First-principles data

compound  space group  case  functional  remark  result
ScHfO2  P63/mmc  -  OFR2  -  average volume per atom 11 Å^3/atom
MgSeO4  I-4  -  MACE-MPA-0 (machine-learned potential)  -  C44 6.65 GPa; Poisson's ratio from the Hill-averaged bulk and shear moduli 0.262; longitudinal wave velocity of the polycrystalline aggregate 3.245 km/s; aggregate shear-wave velocity VS 1.843 km/s; elastic-constant Debye temperature TD 226.2 K
CuV2O4  Fd-3m  -  DFT (r2SCAN)  not the ground state  minimum optical phonon frequency ω_min at the Γ point (imaginary modes negative) 115.9 1/cm
Pt3Ag2Cu  P-3m1  under uniaxial strain of -2% in the [11-20] direction  EAM (force field)  -  minimum optical phonon frequency ω_min at the Γ point (imaginary modes negative) 33.28 1/cm
Zn4S3Se  P-4m2  -  Stillinger-Weber (force field)  -  average volume per atom 21 Å^3/atom
Ti2Al  P6_3/mmc  -  hybrid DFT (HSE06)  -  minimum optical phonon frequency ω_min at the Γ point (imaginary modes negative) 121.5 1/cm
CaYIrRh3  R3m  +3.6% shear strain between [0001] and [1-100]  LAK  -  DOS within ~0.2 eV of EF 0.768 states/eV per atom
Ga3AlP2Sb2  P3m1  under uniaxial strain of -1% in the [11-20] direction  SCAN  -  DOS within ~0.2 eV of EF 0.029 states/eV per atom
RhAlBr6  C2  -  DFT (r2SCAN)  doubtful: it includes the strain energy of another functional's geometry  E_f -1.1 eV/atom
InAlP2  P-4m2  -  SevenNet-l3i5 (machine-learned potential)  -  average volume per atom 24 Å^3/atom
KRb2Sc3Te6  Cm  -  DFT (r2SCAN)  doubtful  electron effective mass 0.75 m_e
Hf2TiSiC4  P3m1  -  PET-MAD-S 1.6 (machine-learned potential)  -  average volume per atom 14 Å^3/atom
Mg3CdO4  Pmm2  -  DFT (PBEsol)  -  E_f -2.2 eV/atom
Pd2HfGe2  I4/mmm  -  HSE12s  -  DOS within ~0.2 eV of EF 0.338 states/eV per atom
Al6P5As  P3m1  -  DFT (PBEsol)  -  E_f -0.5 eV/atom
ZrTe2  R-3m  -  BEEF-vdW  -  minimum optical phonon frequency ω_min at the Γ point (imaginary modes negative) 94.07 1/cm